First-principles data

crystal & space group & system & functional & remark & result \\
\hline
ordered Hf$_{0.75}$Ti$_{0.25}$N & P4/mmm & neutral N vacancy ($\mathrm{V_{N}}$) (next to 2 Hf and 4 Ti), supercell of 32 atoms & HSE & - & DOS near E$_F$ (about ±0.4 eV) 0.279 states/eV per atom \\
NaCl-type indium monoselenide & - & In-site Ru ($\mathrm{Ru_{In}}$), 1 of 16 replaced & r2SCAN+SOC & - & DOS near E$_F$ (about ±0.4 eV) 0.373 states/eV per atom \\
A15 V3Ge & Pm-3n & Re substituting for Ge, 1 in 8 & HSE & - & DOS near E$_F$ (about ±0.4 eV) 0.769 states/eV per atom \\
CoCr$_3$Nb$_2$ & R$\bar{3}$m & neutral Nb vacancy ($\mathrm{V_{Nb}}$), supercell of 24 atoms & TM & - & DOS near E$_F$ (about ±0.4 eV) 1.226 states/eV per atom \\
Co$_2$YSiP & I4mm & P-site S ($\mathrm{S_{P}}$), 1 of 5 replaced & GGA-PBEsol & - & DOS near E$_F$ (about ±0.4 eV) 0.645 states/eV per atom; spin polarisation near the Fermi level 12.68 %; cell spin magnetic moment 3.617 μ_B; maximum local spin moment 0.415 μ_B \\
CuZr$_2$As$_4$ & P$\bar{4}$m2 & neutral As vacancy ($\mathrm{V_{As}}$) (site 2 of 3), supercell of 28 atoms & r²SCAN & - & DOS near E$_F$ (about ±0.4 eV) 0.241 states/eV per atom \\
TiZr$_2$N$_2$ & C2/m & - & GGA-PBEsol & - & DOS near E$_F$ (about ±0.4 eV) 0.461 states/eV per atom \\
La$_4$NP$_2$Bi & Cmcm & neutral La vacancy ($\mathrm{V_{La}}$) (next to 2 N), supercell of 32 atoms & r2SCAN+SOC & - & DOS near E$_F$ (about ±0.4 eV) 0.195 states/eV per atom \\
Cu$_{11}$Sb$_3$ & Pm & - & r2SCAN-L & - & DOS near E$_F$ (about ±0.4 eV) 0.240 states/eV per atom \\
ruthenium(III) iodide & P$\bar{3}$1m & Ru-site Sn ($\mathrm{Sn_{Ru}}$), 1 of 6 replaced & TM & - & DOS near E$_F$ (about ±0.4 eV) 0.862 states/eV per atom; spin polarisation near the Fermi level -33.62 %; cell spin magnetic moment 3.793 μ_B; maximum local spin moment 0.622 μ_B \\
Ga$_3$Ba$_2$Si & Fmmm & - & r2SCAN+D4+SOC & - & DOS near E$_F$ (about ±0.4 eV) 0.425 states/eV per atom \\
AgCu4Al3 & Pmma & Cd substituting for Ag, 1 in 4 & HSE & - & DOS near E$_F$ (about ±0.4 eV) 0.199 states/eV per atom \\
PbSn2HgTe4 & P2/m & In substituting for Sn (site 2 of 2), 25% In & HSEsol & - & DOS near E$_F$ (about ±0.4 eV) 0.287 states/eV per atom \\
Al$_5$Sc$_4$Ba & P4/mmm & Al-site Zn ($\mathrm{Zn_{Al}}$) (site 3 of 3), 1 of 20 replaced & r²SCAN & - & DOS near E$_F$ (about ±0.4 eV) 0.552 states/eV per atom \\
GaAgAu$_5$ & P4/mmm & neutral Au vacancy ($\mathrm{V_{Au}}$) (12-fold site), supercell of 28 atoms & HSEsol & - & DOS near E$_F$ (about ±0.4 eV) 0.268 states/eV per atom \\
Ta5Mo & C2/m & - & HSEsol & - & DOS near E$_F$ (about ±0.4 eV) 0.816 states/eV per atom \\
Ag7Cu & Fm-3m & - & HISS & - & DOS near E$_F$ (about ±0.4 eV) 0.220 states/eV per atom \\
CuGePS & R3m & - & rev-vdW-DF2 & - & DOS near E$_F$ (about ±0.4 eV) 0.146 states/eV per atom \\
Zn$_3$Ti$_3$N & Fd$\bar{3}$m & Ti-site Zr ($\mathrm{Zr_{Ti}}$), 1 of 12 replaced & HSE & - & DOS near E$_F$ (about ±0.4 eV) 0.511 states/eV per atom \\
CdYb$_2$S$_4$ & I4$_1$/amd & neutral Cd vacancy ($\mathrm{V_{Cd}}$), supercell of 28 atoms & HISS & - & DOS near E$_F$ (about ±0.4 eV) 0.652 states/eV per atom \\
SrPdAg4 & P-6m2 & neutral O interstitial, 36-atom cell & HSE03 & doubtful & DOS near E$_F$ (about ±0.4 eV) 0.224 states/eV per atom \\
Ga2Al & P4/mmm & neutral Ga vacancy, 54-atom cell & DFT-LDA & - & DOS near E$_F$ (about ±0.4 eV) 0.386 states/eV per atom \\
Al$_2$LaBaO$_6$ & Fm$\bar{3}$m & neutral La vacancy ($\mathrm{V_{La}}$), supercell of 40 atoms & HSE & - & DOS near E$_F$ (about ±0.4 eV) 0.653 states/eV per atom \\
Ta4SiSe8 & F-43m & - & HSE & - & DOS near E$_F$ (about ±0.4 eV) 0.494 states/eV per atom \\
PtSn$_3$S$_5$Te$_3$ & Cm & Sn-site Al ($\mathrm{Al_{Sn}}$) (site 1 of 3), 1 of 6 replaced & rVV10 & - & DOS near E$_F$ (about ±0.4 eV) 0.239 states/eV per atom \\
Bi$_2$RuMnP$_2$ & Pm & - & HSE & - & DOS near E$_F$ (about ±0.4 eV) 0.206 states/eV per atom; spin polarisation near the Fermi level 47.55 %; maximum local spin moment 3.802 μ_B \\
pentacopper silicide & P$\bar{6}$2m & neutral Si vacancy ($\mathrm{V_{Si}}$), supercell of 36 atoms & vdW-DF2 & - & DOS near E$_F$ (about ±0.4 eV) 0.299 states/eV per atom \\
ordered Ta$_{0.75}$Nb$_{0.25}$W & Pmmm & Ta-site Sc ($\mathrm{Sc_{Ta}}$) (site 1 of 2), 8.33% Sc substitution & HLE17 & - & DOS near E$_F$ (about ±0.4 eV) 0.843 states/eV per atom \\
Al$_{16}$Ir$_7$Ti$_6$ & Fm$\bar{3}$m & Ir-site In ($\mathrm{In_{Ir}}$) (site 2 of 2), 1 of 7 replaced & OFR2 & - & DOS near E$_F$ (about ±0.4 eV) 0.345 states/eV per atom \\
PtRh$_3$ & Pm$\bar{3}$m & - & r2SCAN+SOC & - & DOS near E$_F$ (about ±0.4 eV) 1.403 states/eV per atom \\
Sn$_2$InSb$_3$ & I4/mmm & - & v2-sregTM & doubtful & DOS near E$_F$ (about ±0.4 eV) 0.478 states/eV per atom \\
ZnCoIrZr & F$\bar{4}$3m & Ir-site Fe ($\mathrm{Fe_{Ir}}$), 1 of 8 replaced & r2SCAN+rVV10 & doubtful: a missing or small moment may come from starting with too little spin, or none & DOS near E$_F$ (about ±0.4 eV) 0.308 states/eV per atom \\